Computed values

Compound & Space group & Functional & Energy width ΔE of the hyperbolic window [eV] & Mean imaginary part of the interband dielectric function from 800 to 2500 nm \\
\hline
In₃AgZr₁₂ & P4/mmm & DFT-r2SCAN & 0.00 & 52 \\
La6IrZn5 & Cmmm & DFT-r2SCAN & 0.00 & 37 \\
Al₅Ag₃Ba & Cmcm & DFT-r2SCAN & 0.00 & 41 \\
Ba2MgPt2 & Immm & DFT-r2SCAN & 0.00 & 21 \\
SrPt2Sn2 & P4/nmm & DFT-r2SCAN & 0.00 & 37 \\
Zr₅SrN₇ & Cmcm & DFT-r2SCAN & 0.57 & 8.4 \\
AuFr₃Po & P6₃/m & r2SCAN+rVV10 & 0.86 & 1.2 \\
PtInTe4 & C2/m & r2SCAN+rVV10 & 0.00 & 30 \\
AlPd₂Y & P6₃/mmc & DFT-r2SCAN & 0.00 & 29 \\
SnPd₅Mg₂Si₂ & P4/mbm & DFT-r2SCAN & 0.00 & 45 \\
PtTi₆Se₂ & P-62m & DFT-r2SCAN & 0.00 & 51 \\
SnPd₆SbTe & I4mm & DFT-r2SCAN & 0.00 & 46 \\
Zr₂S₃ & P-31c & DFT-r2SCAN & 0.16 & 18 \\
Cu7In3 & P-1 & DFT-r2SCAN & 0.00 & 51 \\
Sn₄PtRh₃Sr₂ & P-4m2 & DFT-r2SCAN & 0.00 & 37 \\
Ga₂AgMgCa & I-4m2 & DFT-r2SCAN & 0.00 & 21 \\